Calculated properties

A neutral Al vacancy in NbPd9Al2 [P4/mmm] (48-atom cell) was studied in HSE, where its density of electronic states g(E) within roughly 0.4 eV on either side of the Fermi level equals 0.350 states/eV per atom.